Computed values

CoMoO(PO4) [C2/c]
functional: r2SCAN+U
crystallographic density Dx: 4.68 g/cm³

AlCo3Ce2 [R-3m, #166]
functional: DFT-PBE
cell volume per atom: 16.0 Å^3/atom

Ni3Sr2Sb2O12 [C2/m, #12]
functional: DFT-r2SCAN
maximum on-site magnetic moment: 1.59 μB
Js: 0.00 T
min(E_non-FM) − EFM: -1 meV per magnetic atom

RbNiO2 [I-42d]
functional: DFT-r2SCAN
crystallographic density Dx: 4.59 g/cm³
E_hull (compound itself excluded from the hull): 75 meV/atom
atomization energy per atom: 4.02 eV atom⁻¹

MnCoSi [Ima2]
functional: DFT-r2SCAN
ΔEf: -0.46 eV atom⁻¹

PtUGe [I41md, #109]
functional: DFT-r2SCAN
remark: the crystal is unstable
energy liberated by reaction with solid H2O: 2.34 eV per molecule

Ba2Pd4H [F-43m]
functional: DFT-r2SCAN
cell volume per atom: 19.5 Å^3/atom

ScDy3S4 [P4/mmm, #123]
functional: DFT-r2SCAN
cell volume per atom: 20.2 Å^3/atom